Calculated properties

amorphous InGaZnO4 (cooled at 270 K/ps), O atom (bonded to 3 Ga at 1.85 to 1.90 Å), defect-free, quenched sample 6 by r2SCAN (remark: such values missed their lab check; a learned potential made the glass) -> ¹⁷O quadrupole coupling constant (C_Q) 5.53 MHz, EFG tensor asymmetry 0.12